Simulation summary

## single gas-phase pair of neutral He and Cr atoms, zero of energy at infinitely separated atoms, lowest electronic state obtained
scalar-relativistic Hartree-Fock results
remark: not checked against measurements
interaction energy ΔE_int at 0.05 Å: 9670.7 eV
interaction energy ΔE_int at 0.07 Å: 6131.9 eV
interaction energy ΔE_int at 0.1 Å: 3636.7 eV
interaction energy ΔE_int at 0.125 Å: 2570.1 eV
interaction energy ΔE_int at 0.15 Å: 1912.4 eV
interaction energy ΔE_int at 0.2 Å: 1158.7 eV

## gaseous RuF4, name: ruthenium tetrafluoride
ωB97M-V without VV10//ωB97X-D3(BJ) results
dipole moment: 0.01 D

## amorphous InGaZnO4, 12 O atoms (those within 4 Å of the defect) at an O vacancy (charge +2; the missing O was bonded to 1 In and 3 Zn; nearest metals Zn at 2.0 Å, In at 2.2 Å, Zn at 2.4 Å, Zn at 2.7 Å and Zn at 3.3 Å)
DFT (r2SCAN) results
remark: not checked against measurements; a learned potential made the glass; includes a lasting rearrangement of the glass; without the cell's charged background, about 0.2 eV higher per unit of positive charge
mean O 1s binding energy shift in the initial-state approximation, relative to the same atoms without the defect: 0.16 eV

## AlN(0001), with NH2 on three in four of the top Al atoms and NH3 on the rest, after replacing 6.0 NH2 per nm² by Cl, reaction NH2(surface) + 1/2 Cl2(g) → Cl(surface) + 1/2 N2(g) + H2(g), 1.00 nm² cell
RPBE//r²SCAN+rVV10 results
remark: not checked against measurements; a rebuilt layer, which a real surface needn't reach; the polar slab has an unscreened field
mean energy of reaction for building up this coverage from zero: -1.02 eV

## α-cristobalite SiO2(101) with 4.9 single silanols per nm², band of the bend of CH bonded to two C and Hf (mixed with the rock of CH3 bonded to N; the 2nd highest in wavenumber of 5 such; 2 modes per cell) at the reacting site before the step O-Hf(C5H5)(NMe2)2* → O-HfH(C5H5)(NMe2)* + MeN=CH2 (earlier: HfCp(NMe2)3 binds at O-H and loses NMe2 as HNMe2), 1.6 nm² cell
r²SCAN+rVV10 results
remark: such values missed their lab check in r2SCAN+rVV10
minimum harmonic wavenumber among the band's modes: 1084 cm-1
upper end of the band's harmonic frequency range: 1093 cm-1

## the gas-phase reaction CH3N(CH3)CHO → CH3N(CH2)CHO + H
r²SCAN-D4//PBE0-D3(BJ) results
remark: not checked against measurements
molar reaction enthalpy at 298 K: 368.7 kJ mol⁻¹

## Bi_3/m-HfO₂(1̄11) (clean surface), no reaction with the surface
r²SCAN+rVV10 results
remark: this method missed its lab check; the heaped form may be barely stable, or a saddle
energy of the heaped or upright form less the flat-lying form: 1.30 eV

## amorphous In₂O₃, In atom (bonded to 5 O; 3.93 Å from the defect) at an O vacancy (charge 0; the missing O was bonded to 4 In; nearest metals In at 1.8 Å, In at 2.0 Å, In at 2.6 Å, In at 3.0 Å and In at 3.7 Å)
DFT (r2SCAN) results
remark: not checked against measurements; a learned potential made the glass; it may ionize in a larger cell; with the core hole its sign may differ
In 1s binding energy shift without final-state effects, relative to the In average in the defect-free film: 0.06 eV
initial-state ΔBE(In 1s) vs. the same atom without the defect: 0.05 eV

## gas-phase dissociation P2 → P + P, parent molecule: diphosphorus
r²SCAN-D4//ωB97X-D3(BJ) results
remark: not checked against measurements
dissociation energy at 0 K: 4.83 eV

## IrSi in Pnma, No. 62, free-standing wire, 0.47 nm across and running along [010],, wire stoichiometry Ir₂Si₂, 4 atoms in the 1D unit cell
PBEsol + non-self-consistent spin-orbit coupling on rescaled r²SCAN geometries results
electronic density of states at the Fermi energy, N(EF): 0.606 states/(eV atom)

## adsorbed C2 on the Si-terminated (011) surface of MnP-type RhSi (axis convention b < a < c)
RPBE//rev-vdW-DF2 results
remark: the same calculation in rev-vdW-DF2 missed its lab check
E_form using CH₄ gas and H₂ gas as references: 5.00 eV

## an extra Ru atom in amorphous Al3O3N, mean over cells' lowest sites
DD-PBE0 on r²SCAN geometries results
remark: not checked against measurements; a learned potential made the glass
(+4/+3) CTL above the VBM: 1.23 eV
(+3/+2) CTL above the VBM: 2.17 eV
(+2/+1) CTL above the VBM: 3.07 eV
(+1/0) CTL above the VBM: 3.94 eV
acceptor ionization energy (0/-1): 4.55 eV